Simulation summary

[r2SCAN] InGaZnO4 quenched into the amorphous state at 270 K ps⁻¹, O atom (bonded to 1 In and 2 Ga; 3.24 Å from the defect) at interstitial H (charge -1; as a hydroxyl; nearest metals Ga at 2.3 Å, Ga at 2.8 Å, In at 3.3 Å, In at 3.3 Å and In at 3.6 Å) (remark: such values missed their lab check; a learned potential made the glass; metals trap two of the electrons, and in HSE06 such forms are almost never as stable as charge +1): C_Q(¹⁷O) = 6.41 MHz, quadrupolar asymmetry parameter η_Q = 0.31